Crystal & Symmetry & Method & Result \\
\hline
Sr2GaCmO5 & Fmmm & DFT-r2SCAN & electron effective mass m_n* (density of states) 0.45 m0; conduction band effective density of states N_c at 300 K 7.5e+18 cm^-3; spacing of the two lowest conduction bands in the spin channel of the CBM 0.19 eV; effective mass (holes) 2.4 m0; m_dh* 5.3 m0; valence band effective density of states N_v at 300 K 3.1e+20 cm^-3 \\
Cs4Os2OCl10 & Pbca & r2SCAN+rVV10 & electron effective mass m_n* (density of states) 20 m0; conduction band effective density of states N_c at 300 K 2.2e+21 cm^-3; spacing of the two lowest CBs 0.00 eV; effective mass (holes) 28 m0; m_dh* 9.8 m0; valence band effective density of states N_v at 300 K 7.7e+20 cm^-3 \\
Cd2P3I & C2/c & DFT-r2SCAN & electron effective mass m_n* (density of states) 0.49 m0; conduction band effective density of states N_c at 300 K 8.5e+18 cm^-3; spacing of the two lowest CBs 0.74 eV; effective mass (holes) 0.70 m0; m_dh* 1.1 m0; valence band effective density of states N_v at 300 K 2.9e+19 cm^-3 \\
CsBa2PaS5 & Immm, No. 71 & r2SCAN+rVV10 & electron effective mass m_n* (density of states) 9.1 m0; conduction band effective density of states N_c at 300 K 6.9e+20 cm^-3; spacing of the two lowest CBs 0.01 eV; effective mass (holes) 1.7 m0; m_dh* 4.4 m0; valence band effective density of states N_v at 300 K 2.3e+20 cm^-3 \\
Na2CaZrSe4 & P2/m, No. 10 & r2SCAN+rVV10 & electron effective mass m_n* (density of states) 0.96 m0; conduction band effective density of states N_c at 300 K 2.4e+19 cm^-3; spacing of the two lowest CBs 1.20 eV; effective mass (holes) 0.58 m0; m_dh* 0.94 m0; valence band effective density of states N_v at 300 K 2.3e+19 cm^-3 \\
C6H15N3O10P2 & P21, No. 4 & r2SCAN+rVV10 & electron effective mass m_n* (density of states) 13 m0; conduction band effective density of states N_c at 300 K 1.2e+21 cm^-3; spacing of the two lowest CBs 0.00 eV; effective mass (holes) 12 m0; m_dh* 8.0 m0; valence band effective density of states N_v at 300 K 5.7e+20 cm^-3 \\
MnIn2GaO6 & P1, No. 1 & r2SCAN+U & electron effective mass m_n* (density of states) 17 m0; conduction band effective density of states N_c at 300 K 1.7e+21 cm^-3; spacing of the two lowest conduction bands in the spin channel of the CBM 0.48 eV; effective mass (holes) 3.8 m0; m_dh* 4.3 m0; valence band effective density of states N_v at 300 K 2.3e+20 cm^-3 \\
YCuOS & P21, No. 4 & DFT-r2SCAN & electron effective mass m_n* (density of states) 1.1 m0; conduction band effective density of states N_c at 300 K 2.7e+19 cm^-3; spacing of the two lowest CBs 0.00 eV; effective mass (holes) 2.2 m0; m_dh* 3.8 m0; valence band effective density of states N_v at 300 K 1.8e+20 cm^-3 \\
C15H16N2O2 & P-1, No. 2 & r2SCAN+rVV10 & electron effective mass m_n* (density of states) 15 m0; conduction band effective density of states N_c at 300 K 1.4e+21 cm^-3; spacing of the two lowest CBs 0.43 eV; effective mass (holes) 20 m0; m_dh* 12 m0; valence band effective density of states N_v at 300 K 1e+21 cm^-3 \\
CsTaB2O6 & Pmn21 & DFT-r2SCAN & electron effective mass m_n* (density of states) 0.81 m0; conduction band effective density of states N_c at 300 K 1.8e+19 cm^-3; spacing of the two lowest CBs 0.27 eV; effective mass (holes) 2.6 m0; m_dh* 5.7 m0; valence band effective density of states N_v at 300 K 3.4e+20 cm^-3 \\
CsCoNpS3 & Cmcm, No. 63 & r2SCAN+rVV10 & electron effective mass m_n* (density of states) 3.3 m0; conduction band effective density of states N_c at 300 K 1.5e+20 cm^-3; spacing of the two lowest conduction bands in the spin channel of the CBM 0.00 eV; effective mass (holes) 2.5 m0; m_dh* 3.9 m0; valence band effective density of states N_v at 300 K 1.9e+20 cm^-3 \\
NpVI6 & P-31m, No. 162 & r2SCAN+U+rVV10 & electron effective mass m_n* (density of states) 5.6 m0; conduction band effective density of states N_c at 300 K 3.3e+20 cm^-3; spacing of the two lowest conduction bands in the spin channel of the CBM 0.15 eV; effective mass (holes) 6.3 m0; m_dh* 7.0 m0; valence band effective density of states N_v at 300 K 4.6e+20 cm^-3 \\
Ca2PbCoCl8 & P2/m, No. 10 & r2SCAN+U+rVV10 & electron effective mass m_n* (density of states) 20 m0; conduction band effective density of states N_c at 300 K 2.3e+21 cm^-3; spacing of the two lowest conduction bands in the spin channel of the CBM 0.53 eV; effective mass (holes) 1.4 m0; m_dh* 1.8 m0; valence band effective density of states N_v at 300 K 6.3e+19 cm^-3 \\
PdH2Br6 & C2/c & r2SCAN+rVV10 & electron effective mass m_n* (density of states) 2.2 m0; conduction band effective density of states N_c at 300 K 8e+19 cm^-3; spacing of the two lowest CBs 0.05 eV; effective mass (holes) 3.0 m0; m_dh* 3.5 m0; valence band effective density of states N_v at 300 K 1.6e+20 cm^-3 \\
GaAlO3 & Pna21 & DFT-r2SCAN & electron effective mass m_n* (density of states) 0.35 m0; conduction band effective density of states N_c at 300 K 5.2e+18 cm^-3; spacing of the two lowest CBs 1.72 eV; effective mass (holes) 9.1 m0; m_dh* 18 m0; valence band effective density of states N_v at 300 K 1.8e+21 cm^-3 \\
AuICl6 & P-1, No. 2 & r2SCAN+rVV10 & electron effective mass m_n* (density of states) 1.9 m0; conduction band effective density of states N_c at 300 K 6.6e+19 cm^-3; spacing of the two lowest CBs 1.04 eV; effective mass (holes) 2.3 m0; m_dh* 2.5 m0; valence band effective density of states N_v at 300 K 1e+20 cm^-3 \\
K2Hg(SeO3)2 & R-3m, No. 166 & DFT-r2SCAN & electron effective mass m_n* (density of states) 0.57 m0; conduction band effective density of states N_c at 300 K 1.1e+19 cm^-3; spacing of the two lowest CBs 2.17 eV; effective mass (holes) 11 m0; m_dh* 22 m0; valence band effective density of states N_v at 300 K 2.6e+21 cm^-3 \\
C12H9CdCl2N3 & P-1, No. 2 & r2SCAN+rVV10 & electron effective mass m_n* (density of states) 7.1 m0; conduction band effective density of states N_c at 300 K 4.7e+20 cm^-3; spacing of the two lowest CBs 0.02 eV; effective mass (holes) 6.1 m0; m_dh* 7.1 m0; valence band effective density of states N_v at 300 K 4.8e+20 cm^-3 \\
NaCd2Cl5 & Cmcm, No. 63 & r2SCAN+rVV10 & electron effective mass m_n* (density of states) 0.46 m0; conduction band effective density of states N_c at 300 K 7.7e+18 cm^-3; spacing of the two lowest CBs 0.60 eV; effective mass (holes) 1.4 m0; m_dh* 4.7 m0; valence band effective density of states N_v at 300 K 2.6e+20 cm^-3 \\
Ca2YWO6 & C2/m & r2SCAN+U & electron effective mass m_n* (density of states) 2.4 m0; conduction band effective density of states N_c at 300 K 9.4e+19 cm^-3; spacing of the two lowest conduction bands in the spin channel of the CBM 0.11 eV; effective mass (holes) 5.8 m0; m_dh* 8.5 m0; valence band effective density of states N_v at 300 K 6.2e+20 cm^-3 \\
Na3Li3In2F12 garnet & - & DFT-r2SCAN & electron effective mass m_n* (density of states) 0.66 m0; conduction band effective density of states N_c at 300 K 1.4e+19 cm^-3; spacing of the two lowest CBs 1.20 eV; effective mass (holes) 11 m0; m_dh* 15 m0; valence band effective density of states N_v at 300 K 1.4e+21 cm^-3 \\
Cs2GeS4 & C2/m & r2SCAN+rVV10 & electron effective mass m_n* (density of states) 2.0 m0; conduction band effective density of states N_c at 300 K 7.1e+19 cm^-3; spacing of the two lowest CBs 0.14 eV; effective mass (holes) 1.2 m0; m_dh* 2.4 m0; valence band effective density of states N_v at 300 K 9.3e+19 cm^-3 \\
TlV4O8 & Cm & r2SCAN+U & electron effective mass m_n* (density of states) 4.5 m0; conduction band effective density of states N_c at 300 K 2.4e+20 cm^-3; spacing of the two lowest conduction bands in the spin channel of the CBM 0.01 eV; energy offset to the CBM of the other spin channel 0.79 eV; effective mass (holes) 7.4 m0; m_dh* 8.0 m0 \\
NaAg2SbCl6 & R3, No. 146 & r2SCAN+rVV10 & electron effective mass m_n* (density of states) 2.4 m0; conduction band effective density of states N_c at 300 K 9.3e+19 cm^-3; spacing of the two lowest CBs 0.25 eV; effective mass (holes) 4.1 m0; m_dh* 14 m0; valence band effective density of states N_v at 300 K 1.3e+21 cm^-3 \\